LAK gives C on O's site in a stack of orthorhombic Hf0.5Zr0.5O2 between TiN(111) electrodes (1.4 Å from the electrode's outer plane at interface 1, at a site bonded to 3 Ti + 1 Zr, 6.3×10¹³ per cm²) (remark: one site in one model; the defect moves or rebonds away from this site; the oxide holds a little charge at the Fermi level; only its sign was checked against measurements) an electron injection barrier shift (positive = EWF increase) of -0.01 eV.
r²SCAN predicts that an extra N atom at an interstitial site in a stack of amorphous HfO$_2$ between TiN(001) electrodes (2.2 Å from the terminating plane of the electrode at interface 1, density per area 8.6×10¹³ cm⁻²) (remark: one site in one model; the defect moves or rebonds away from this site; includes a wider rearrangement of the stack; only its sign was checked against measurements) has an electron injection barrier shift (positive = EWF increase) of 0.66 eV.